DFT results

Rb2BaPb2Te4 in C2/m, no. 12; r2SCAN (remark: doubtful: it includes the strain energy of another functional's geometry); formation energy -1.08 eV/atom
Pt3C in P6322, no. 182; LDA; formation energy 0.38 eV/atom
ScCo5 in P6/mmm, no. 191; PBEsol; formation energy -0.10 eV/atom
AgCd2AlS4 in Aem2, no. 39; r²SCAN+D3(BJ) (remark: doubtful: it includes the strain energy of another functional's geometry); formation energy -0.84 eV/atom
K6AsBi in P-6m2, no. 187; SCAN+rVV10; formation energy -0.43 eV/atom
Ti2V2C3 in R3m, no. 160; SCAN+rVV10 (remark: doubtful: it includes the strain energy of another functional's geometry); formation energy -0.72 eV/atom
SrTlO6Cl in P312, no. 149; HSE06 (remark: doubtful: two programs disagree under PBEsol); formation energy -0.41 eV/atom
ScTaN2O in P4mm; WC; formation energy -2.03 eV/atom
Na3Mn2BiO6 in C2, no. 5; rMS-RPBEl (remark: doubtful: it includes the strain energy of another functional's geometry); formation energy -1.45 eV/atom
TaNbTe in P4mm, no. 99; MS2 (remark: doubtful: it includes the strain energy of another functional's geometry); formation energy -0.30 eV/atom
Zr4C2NO in Imma, no. 74; HSE06 (remark: doubtful: it includes the strain energy of another functional's geometry); formation energy -1.70 eV/atom
V2InC in P63/mmc, no. 194; AM05 (remark: doubtful: it includes the strain energy of another functional's geometry); formation energy -0.42 eV/atom
MnOs6Ga in P-6m2, no. 187; LDA; formation energy 0.18 eV/atom
V2GaC in P63/mmc, no. 194; HSE06; formation energy -0.64 eV/atom
PbSnSTe in R3m, no. 160; SevenNet-l3i5 (machine-learned potential); formation energy -0.39 eV/atom
In3Ga5P5As3 in Pmm2; MACE-MPA-0 (machine-learned potential); formation energy -0.32 eV/atom
Co2Ag2Cu3 in I4mm, no. 107; r2SCAN; formation energy 0.23 eV/atom
LaRuIrAsP in C2221; r²SCAN+SOC; formation energy -0.99 eV/atom
Cd3SbI3 in Pm, no. 6; LDA (remark: doubtful: it includes the strain energy of another functional's geometry); formation energy -0.51 eV/atom
Au2CuSn4 in R-3m, no. 166; PBEsol; formation energy -0.14 eV/atom
Pb3Zn3SeTe5 in P2/m, no. 10; PBEsol; formation energy -0.23 eV/atom
BaAg2AlSe4 in I222, no. 23; LDA (remark: doubtful: it includes the strain energy of another functional's geometry); formation energy -0.86 eV/atom
Cu3Ni in P4/mmm, no. 123; r2SCAN; formation energy 0.03 eV/atom
FePdNi in I4mm, no. 107; mBEEF; formation energy -0.12 eV/atom
NiAg5 in Cmmm; PBEsol; formation energy 0.12 eV/atom
GaBP2 in R3m, no. 160; HSE06 (remark: doubtful: it includes the strain energy of another functional's geometry); formation energy -0.22 eV/atom
Pb5SnSe6 in C2/m, no. 12; WC; formation energy -0.57 eV/atom
Pb3SnS4 in Pmn21, no. 31; vdW-DF3-opt2 (remark: doubtful: it includes the strain energy of another functional's geometry); formation energy -0.64 eV/atom
MgV2B6 in P6/mmm, no. 191; vdW-DF-cx (remark: doubtful: it includes the strain energy of another functional's geometry); formation energy -0.56 eV/atom
Mn4AlC2As in P-6m2, no. 187, FM ordering; HSE06 (remark: doubtful); formation energy 0.20 eV/atom
BaRu2AsP in I4mm, no. 107; r²SCAN-L; formation energy -0.88 eV/atom
Mg2MnBr6 in R-3, no. 148; rev-vdW-DF2; formation energy -1.51 eV/atom